Computed values

According to r2SCAN, Mo2NbSiC4 (P3m1) (P3m1 order with 10% unlike pairs) (remark: doubtful) has a lattice constant c of 22.41 Å.

At the PET-MAD-S 1.6 (machine-learned potential) level, CdSnMg2Se4 (C2/m) (+1.5% biaxial strain in the (010) plane) shows a volume of 23.3 Å³ per atom.

According to PBEsol, Cu10Pd4CoFe (C2/m) (on the lattice of FeCoPd4Ni10) has a magnetic moment of 0.27 μB per atom.

According to HSE06, Zn2Pt3Fe (P4/mmm) has a formation energy of -0.61 eV per atom.

According to LDA, C7H3AtN4 (P2_1) (at 1.5 GPa) (remark: doubtful) has an electron effective mass of 6.61 electron masses.

According to r2SCAN, Ag4ZnCdO8 (F-43m) (on the lattice of Cu4ZnCdO8) (remark: doubtful: the cells may be in different spin or electronic states, so their differences needn't come from the stated change) has a density of states within about 0.4 eV of the Fermi level of 0.881 states/eV per atom.

At the r2SCAN level, AgScSrTe3 (C2/m) shows an electron effective mass of 0.47 electron masses.

At the PET-OMat-S (machine-learned potential) level, Cu3PdMg2 (R-3m) (remark: without LO-TO splitting) shows a highest zone-center phonon of 305 cm⁻¹.